Computed values

SrNiPtGe (P2/c), 2 + 2 superlattice by SOGGA (remark: doubtful: it includes the strain energy of another functional's geometry) -> enthalpy of formation -0.5 eV/atom
Ti2CO (No. 123) by PBEsol -> enthalpy of formation -1.8 eV/atom